SeO3 in Cmcm / DD-PBE0 / calculated lowest direct band-gap energy E_dir: 7.117 eV
La4InGa3O12 in P-1, No. 2 / PET-OMat-S (machine-learned potential) / atomic volume: 12.9 Å³ per atom